Calculated properties

When Pd incorporated on the Hf sublattice (Pd_Hf) in baddeleyite-type hafnium(IV) oxide (minimum-energy configuration at every charge state) is calculated with HSE (remark: not checked against measurements), the ΔE^f (q = 0, hydrostatic, ΔV/V_0 = -1.5%) is -30 meV, the ΔE^f (q = 0, hydrostatic, ΔV/V_0 = +1.5%) is 37 meV, the E_form(ε_biax = -2%) − E_form(ε_biax = 0), (001) plane, q = 0 is -229 meV, the E_form(ε_biax = +2%) − E_form(ε_biax = 0), (001) plane, q = 0 is 175 meV, the change in defect formation energy at -1% strain under uniaxial stress along [100], charge state 0 is 0 meV and the change in defect formation energy at +1% strain under uniaxial stress along [100], charge state 0 is 2 meV.
We ran rev-vdW-DF2 on an ordered monolayer of the alkyne C8H6 (R-C≡CH → RCC* + ½ H2, R = phenyl) on bare Ru(0001) substrate (remark: this kind of calculation missed its lab check) and found that its grafting density giving the lowest per-molecule energy (of 3.17, 3.97 and 4.54) is 3.97 molecules/nm².